Formula & Case & Functional & Remark & VBM O fraction & Ti character of the CBM & Zr character of the CBM \\
\hline
8-formula-unit anatase TiO2 supercell with 5 Zr substituted for Ti & one quasi-random cell, stress-free, space group P2 & r2SCAN+rVV10 & not checked against measurements & 0.98 & 0.79 & 0.18 \\